DFT results

Calculations on ZrSn3C4 (P-43m) (+0.5% axial strain in the [001] direction) with DFT (LDA) (remark: doubtful) yield an orientationally averaged effective hole mass (harmonic average) of 0.709 m_0.
With DFT-PBEsol, we obtain for InGaPSb (P3m1) ((0001) plane strained biaxially by -2.4%) (remark: without LO-TO splitting) a top zone-centre optical mode of 336 cm^-1.
Calculations on CdCl2-type NiCl2 with DFT (LDA) yield a magnetization M of 0.67 μB per atom.
With DFT-PBE, we obtain for CsKPdF6 (F-43m) a mean atomic volume of 20.1 A^3/atom.